Computed values

Formula	Symmetry	Theory	Result
YFe2Al9	I41/amd	DFT-r2SCAN	PDOS(E_F) of yttrium 4d orbitals per eV per atom of Y 0.77; PDOS(E_F) of iron 3d orbitals per eV per atom of Fe 0.94; PDOS(E_F) of aluminum 3p orbitals per eV per atom of Al 0.21
Sc8IrGa3	P63mc	DFT-r2SCAN	opaque-surface solar absorptance α_sol 46 %; daylight transmission at 10 nm thickness 25 %; energy width ΔE of the hyperbolic window 0.00 eV; average interband contribution to Im(ε) in the 800–2500 nm range 36